DFT results

| crystal | symmetry | case | functional | remark | result |
|---|---|---|---|---|---|
| hafnium diboride | No. 191 | vacancy-mediated Ru diffusion, substitutional on the Hf site, paired with V_Hf | r²SCAN | - | q_Bader(Ru) at the transition state -0.11 e; local magnetic moment on Ru in the transition state 0.0 μB; relaxation volume at the saddle point 1.2 Å³; nearest ruthenium-boron distance at the transition state 2.26 angstrom; nearest ruthenium-hafnium distance at the transition state 2.58 angstrom |
| Ru(0001), with a full layer of H in fcc hollows | - | surface Ru atom (bonded to 2 H and 9 Ru, and to C of the adsorbate; 0.1 Å above the adsorbate-free surface's top heavy atom) beside intact adsorbed 3-hexyne, coverage 0.99 per nm² | r2SCAN on r2SCAN+rVV10 geometries | at best metastable, as a reacted form is lower; a bond of the surface opens | net Bader charge of the ruthenium atom in the ground state 0.24 e; Bader charge of Ru with the core hole (hole charge included) -0.10 e |
| pristine RuAl(110) | - | surface Ru atom (bonded to 6 Al and 4 Ru, and to N of the adsorbate; 0.2 Å above the adsorbate-free surface's top heavy atom) beside intact adsorbed tBuNH2, areal coverage of 1.00 per square nanometer | r2SCAN on r2SCAN+rVV10 geometries | - | net Bader charge of the ruthenium atom in the ground state -1.49 e; Bader charge of Ru with the core hole (hole charge included) -1.36 e |
| additional ruthenium atom in the amorphous AlN matrix | - | total cell charge -1, mean over cells of the lowest-energy site | r²SCAN | a learned potential made the glass | atoms-in-molecules (AIM) charge on Ru -1.10 e; total spin moment of the cell 1 μB |